Computed values

Ru(0001) (clean surface), reaction C5H7N2* + H2 → IMe + H* at a full inhibitor layer of 1,3-dimethylimidazol-2-ylidene (bound by IMe → C5H7N2* + ½ H2; 3.8 per nm²), 1.57 nm² cell by RPBE//r²SCAN+rVV10 (remark: r2SCAN+rVV10 missed its lab check on layers' densities and losses) -> reaction energy from the separated reactants to the adsorbed products 0.06 eV, reaction energy including product desorption, relative to the separated reactants -1.08 eV, overall reaction energy, separated reactants to separated products (annealed surface) -1.19 eV, energy cost of desorbing the volatile by-product -1.13 eV
amorphous HfO2 surface with an OH density of 6.7 nm⁻², reaction O-H* + ZnEt2 → O-ZnEt* + C2H6 (ZnEt2 = diethylzinc) at a full inhibitor layer of aniline (bound by aniline + OH* → C6H6N* + H2O; 4.2 per nm²), less one molecule per cell,, 1.19 nm² cell by r²SCAN+rVV10 (remark: not checked against measurements; one patch of a glass that a learned potential made) -> ETS − E(separated reactants) -0.24 eV, Ea from the adsorbed state 0.56 eV, ETS(inhibited) − ETS(uninhibited), each at its best site 0.21 eV, reaction energy from the separated reactants to the adsorbed products -1.80 eV, reaction energy including product desorption, relative to the separated reactants -1.73 eV